Computed values

DFT-LDA gives TiTaNbAl9 (space group Fmm2) a density of states within about 0.4 eV of the Fermi level of 0.273 states/eV per atom. r²SCAN gives Mo2GeSi3 (space group P4/nmm) a density of states within about 0.4 eV of the Fermi level of 0.110 states/eV per atom. r²SCAN predicts that Ga<sub>6</sub>N<sub>2</sub>P<sub>2</sub>SbAs (space group #1) (on the lattice of Al6N2P2SbAs) has a density of states within about 0.4 eV of the Fermi level of 0.044 states/eV per atom. HSE gives MnP<sub>2</sub> (space group #191) (remark: not the ground state) a density of states within about 0.4 eV of the Fermi level of 0.424 states/eV per atom, a highest zone-centre vibration of the computed cell of 239.7 cm⁻¹ and a largest spin moment on one atom of 4.399 μB. HSEsol+SOC predicts that Ru<sub>3</sub>RhSn<sub>8</sub> (space group #89) (+2% biaxial strain in the (100) plane) has a density of states within about 0.4 eV of the Fermi level of 0.403 states/eV per atom, an energy relative to the unstrained cell of 11.98 meV/atom and a mean in-plane stress, positive in tension of 4.901 GPa. HSE predicts that AlB2-type BaGa2 (space group P6/mmm) has a density of states within about 0.4 eV of the Fermi level of 0.457 states/eV per atom. AM05 predicts that SnCSi<sub>3</sub> (space group #8) has a density of states within about 0.4 eV of the Fermi level of 0.125 states/eV per atom. GGA-PBEsol predicts that VCrNbC<sub>3</sub> (space group #5) has a density of states within about 0.4 eV of the Fermi level of 0.630 states/eV per atom, a spin polarisation near the Fermi level of 23.65 %, a highest zone-centre vibration of the computed cell of 768.0 cm⁻¹ and a largest spin moment on one atom of 1.319 μB.